Computed values

r2SCAN+rVV10 gives ScPSe4 (C2/m, monoclinic) (at 300 kelvin) a grain-interior phonon thermal conductivity parallel to a at 100 nm grain size of 2.4 W/mK, a lattice thermal conductivity κL of an individual 100 nm crystallite along the b axis of 1.3 W/mK and a single-grain lattice thermal conductivity κl (c axis, 100 nm grain) of 0.49 W/mK.